1. Ir₄P₄Se₃S [R3]: r2SCAN meta-GGA electron effective mass m* 0.63 m_0